* Fe3 Pt1 (space group P2/m), on the lattice of Fe3Ni: LDA (VWN) electronic density of states near the Fermi level (within about 0.2 eV) 1.127 states/eV per atom, Fermi-surface average of v_F 3.034 10⁵ m/s, degree of spin polarisation around E_F -7.73 %, largest atomic spin magnetic moment 2.308 Bohr magnetons [expt.: unstrained Fe3 Pt1 (Cu3Au type, Pm-3m): ordered moment = 2.7 μB (for Fe, 4.2 K, atomically ordered)]
* SrCuAsF (space group P4/nmm): r²SCAN electronic density of states near the Fermi level (within about 0.2 eV) 0.356 states/eV per atom
* Ir4 Ni5 Ru1 (space group P3m1): TM electronic density of states near the Fermi level (within about 0.2 eV) 1.419 states/eV per atom, degree of spin polarisation around E_F -23.26 %, largest atomic spin magnetic moment 0.707 Bohr magnetons
* NbRuIrCu (space group Pmmm): r²SCAN electronic density of states near the Fermi level (within about 0.2 eV) 0.895 states/eV per atom, Fermi-surface average of v_F 2.911 10⁵ m/s
* V2IrNi2Si4 (space group P3m1), +2% uniaxial strain along [0001]: LDA electronic density of states near the Fermi level (within about 0.2 eV) 0.753 states/eV per atom, degree of spin polarisation around E_F 16.85 %, largest atomic spin magnetic moment 0.387 Bohr magnetons
* Au2 Cl1 F3 (space group C2): r²SCAN+SOC electronic density of states near the Fermi level (within about 0.2 eV) 0.234 states/eV per atom
* Au3 Ta5 (space group P4/mmm): r²SCAN electronic density of states near the Fermi level (within about 0.2 eV) 0.575 states/eV per atom
* Ga1 In1 Nb6 (space group Pm-3), +2.4% uniaxial strain along [111]: HSE03 (remark: doubtful: the cells may differ in a second way, such as a distortion that only some of them made, so their differences needn't come from the stated change) electronic density of states near the Fermi level (within about 0.2 eV) 1.034 states/eV per atom